First-principles data

evGW0 from r²SCAN predicts that indium aluminum oxide (InAlO<sub>2</sub>) (Pna2<sub>1</sub>) has an evGW0 direct band gap of 2.79 eV.
r²SCAN+rVV10 predicts that Tl₂HgSnTe₄(110) surface (I-42m, tetragonal) has a surface energy γ of 0.32 J/m2.
r2SCAN predicts that Sc<sub>4</sub>AsS<sub>2</sub>(0 0 1) (Cmcm) has a surface energy γ of 1.11 J/m2.
r2SCAN predicts that the (0001) surface of Pt3B2 (R-3c) has a surface energy γ of 1.56 J/m2.
r2SCAN predicts that cerium cobalt phosphide (Ce<sub>2</sub>Co<sub>12</sub>P<sub>7</sub>) (P-6) has a bulk modulus B<sub>0</sub> of 202 GPa.
r2SCAN gives ZrTi<sub>2</sub>Co<sub>3</sub> intermetallic (P4/mmm) a bulk modulus B<sub>0</sub> of 148 GPa.
r2SCAN gives TaPt2 (Cmcm) a formation energy of -0.82 eV per atom.
r2SCAN predicts that Zr<sub>5</sub>Si<sub>3</sub>B(11-20) (P6<sub>3</sub>/mcm) has a work function φ of 4.20 eV.
the study of a defect (r²SCAN, along one configuration coordinate) predicts that a substitutional nitrogen impurity at the oxygen site (N<sub>O</sub>) in lithium tantalum niobium oxide (Li<sub>4</sub>TaNb<sub>3</sub>O<sub>12</sub>) (R3) has a defect luminescence FWHM at 300 K of 0.72 eV and a Huang–Rhys parameter S of the defect center of 19.4.
r2SCAN predicts that a neutral vacant zinc site (Va<sub>Zn</sub>) in Mg<sub>2</sub>ZnSe<sub>2</sub>S (Cmc2<sub>1</sub>) has a vacancy-induced Δμ<sub>tot</sub> of 0.00 Bohr magnetons.
r2SCAN gives Fe<sub>7</sub>Co<sub>24</sub>Pd intermetallic (Pm-3m) a theoretical density of 8.86 g cm⁻³, a formation energy with respect to competing phases of 106 meV/atom, an E<sub>coh</sub> of 4.69 eV per atom and a DOS at the Fermi level of 0.68 per eV per atom.
r2SCAN gives Co<sub>5</sub>Ir<sub>4</sub> intermetallic (I4/mmm) a shear modulus of 125 GPa and a modulus of elasticity in tension of 324 GPa.